the gallium aluminum nitride GaAlN2 (R3m) was studied in r²SCAN, where its calculated largest spacing between adjacent energy levels near the Fermi level equals 3.214 eV and its calculated gap between the highest occupied and lowest unoccupied levels equals 3.214 eV.
Within PBE+D3(BJ), Mo4S3Se3Te2 (Pm) is found to have a calculated largest spacing between adjacent energy levels near the Fermi level of 0.552 eV and a calculated gap between the highest occupied and lowest unoccupied levels of 0.552 eV.